Calculated properties

* gaseous InMe2Br, name: bromodimethylindium: G0W0@ωB97X-D3(BJ)//ωB97X-D3(BJ) (remark: not checked against measurements) vertical ionization energy from occupied level 8 (counted from the HOMO, degenerate levels as one) 22.1 eV, vertical ionization energy from occupied level 9 (counted from the HOMO, degenerate levels as one) 22.9 eV, vertical ionization energy from occupied level 10 (counted from the HOMO, degenerate levels as one) 24.7 eV, vertical ionization energy from occupied level 11 (counted from the HOMO, degenerate levels as one) 24.8 eV
* Si0.5Ge0.5(100)-(2×1), with one H on each dimer atom, etch step (*Si)2GeH2 → the surface without it + GeH2(g) (GeH2 leaving; once the site has reacted with 1 H2), at the Ge that starts bonded to H at 1.53, H at 1.54, Si at 2.39 and Si at 2.40 Å, whose 2.40 Å bond breaks, whose 2.39 Å bond breaks, 1.22 nm² cell: r2SCAN+rVV10 (remark: its k-points omit Γ, so the gap may be too wide; one random arrangement of the alloy) vacuum-referenced highest occupied eigenvalue of the slab prior to the step -5.06 eV, E$_{LUMO}$ (slab, before reaction, vs. vacuum) -3.34 eV, slab HOMO energy vs. vacuum after reaction, with any gas-phase product removed -5.16 eV, lowest unoccupied eigenvalue of the reacted slab, referenced to the vacuum level, with no gas-phase products present -4.44 eV
* SiH$_{3}$SiH$_{2}$SiH$_{2}$ on the CO-modified CoSi$_{2}$(111) slab (silicon termination, initial CO surface density 3.6 per nm²), lateral cell area: 1.12 nm²: r2SCAN+rVV10//rev-vdW-DF2 (remark: the same calculation in rev-vdW-DF2 missed its lab check on clean surfaces; a pose with a barely broken bond is lower; an adsorbed state may be short-lived) change in adsorption energy relative to the clean surface (positive = weaker binding) 0.15 eV
* gaseous Al(NH2), name: amidoaluminium: binary-encounter-Bethe (BEB) theory on G0W0 levels//ωB97X-D3(BJ) (remark: not checked against measurements) electron energy at the ionization cross section maximum 57 eV
* elementary step Al(CH$_{3}$)$_{3}$I* → Al(CH$_{3}$)$_{2}$I* + CH$_{3}$* on the Al-terminated D0₂₃-ZrAl$_{3}$(110) slab: RPBE//rev-vdW-DF2 (remark: this method puts whole depositions too far uphill; an adsorbate has partly split) ΔE of reaction with adsorbates at infinite separation -0.21 eV
* amorphous In-Ga mixed oxide with a molar In-to-Ga ratio of 2:1, O atom (bonded to 2 In and 1 Ga; 3.25 Å from the defect) at an O vacancy holding one H (charge -1; as H on metal; the missing O was bonded to 2 In and 1 Ga; nearest metals In at 1.9 Å, In at 2.0 Å, Ga at 2.8 Å, In at 3.4 Å and In at 3.4 Å): r2SCAN meta-GGA (remark: such values missed their lab check; a learned potential made the glass; it may ionize in a larger cell; metals trap two of the electrons, and in HSE06 such forms are almost never as stable as charge +1; includes a lasting rearrangement of the glass) ¹⁷O NMR quadrupolar coupling parameter C_Q 4.71 MHz, quadrupolar asymmetry 0.40
* uncovered (110) face of tantalum, C atom (bonded to 3 H and Si, and to Ta of the surface) of intact adsorbed SiMe3(NHSiMe3), surface concentration Γ = 0.81 nm⁻²: PBEsol ΔSCF on r2SCAN+rVV10 geometries (remark: not checked against measurements) core-level C 1s binding-energy shift (relative to C bonded to 3 H and Si in gaseous SiMe3(NHSiMe3), after adding the adsorbate-free surface's work function) -0.68 eV
* GeSe$_{2}$ in non-crystalline form, one Xe atom, at the bottleneck of one simulation cell, centered 2.5 Å from the nearest atom of the unperturbed glass, shortest guest–host contact Xe···Se 3.16 Å: PBE0-D3(BJ) on r2SCAN+rVV10 geometries (remark: not checked against measurements; a learned potential made the glass; the top is approximate, as no saddle converged) activation energy for permeation, from the gas phase to the top of the easiest path through the glass 1.07 eV, diffusion barrier (highest point on the lowest-barrier path through the glass, relative to the lowest-energy site) 1.46 eV
* hexagonal La2O3 (space group P-3m1), Ge on La's site next to Ge on La's site, charge -2, on the O site with 4 La at 2.37 to 2.45 Å: r2SCAN meta-GGA (remark: such values missed their lab check) ΔE$_{B}$(O 1s) w.r.t. perfect bulk (initial-state approx., 1 atom, 3.5 Å from defect center) 0.34 eV, initial-state O 1s BE shift vs. pristine bulk (one atom at 3.9 Å from the defect center, lower-valued of 2 distinct environments there) -0.67 eV, initial-state O 1s core-level shift (CLS, binding-energy scale) from pristine bulk for one atom in the shell 3.9 Å from the defect center, higher in value of the shell's 2 site classes 0.22 eV, ΔE$_{B}$(O 1s) w.r.t. perfect bulk (initial-state approx., 1 atom, 4.4 Å from defect center) -0.44 eV, ΔE$_{B}$(O 1s) w.r.t. perfect bulk (initial-state approx., 1 atom, 4.6 Å from defect center) 0.23 eV, ΔE$_{B}$(O 1s) w.r.t. perfect bulk (initial-state approx., 1 atom, 4.9 Å from defect center) -0.46 eV
* germanium (space group No. 227), lead impurity on a germanium site at a pure-edge Lomer dislocation, Burgers vector 1/2⟨110⟩, line along ⟨110⟩, glide plane (001), core structure: 5/7 ring, one defect per 16.1 Å of line: r2SCAN meta-GGA (remark: this method missed its lab check in Si; the clean dislocation would itself be charged; the crystal between the cell's cores is strongly sheared) segregation energy to the dislocation for charge state 0, sign chosen so that positive means attraction 0.99 eV
* inner-sphere complexation of [FeBr(H$_{2}$O)$_{5}$]²⁺ with Br⁻ in water to give [FeBr$_{2}$(H$_{2}$O)$_{4}$]⁺ and H$_{2}$O: LC-ωPBE-D3(BJ)/SMD//B3LYP-D4 with no outer waters (remark: the same calculation in ωB97M-V/SMD missed its lab check; the method's mean absolute error on like measurements is 10.4 log units) log K for binding at 25 °C 10.2
* Ge-substituted Pca2₁ Hf$_{0.75}$Zr$_{0.25}$O$_{2}$, 6.25% of cation sites, unstressed, one Hf$_{23}$Zr$_{7}$Ge$_{2}$O$_{64}$ special quasi-random structure, single-domain, long axis labelled 1, positive 3 along the polarization relative to the fluorite parent phase: DFT-LDA (remark: not checked against measurements) elastic stiffness coefficient c44 (Voigt notation) 87 GPa, elastic stiffness coefficient c55 (Voigt notation) 80 GPa, elastic stiffness coefficient c66 (Voigt notation) 122 GPa